GaSi2C4P [I-42m] by r2SCAN meta-GGA -> shear modulus of elasticity 191 GPa, Young's modulus 446 GPa
Rb3V5O14 [P31m] by r2SCAN meta-GGA -> shear modulus of elasticity 22 GPa, Young's modulus 56 GPa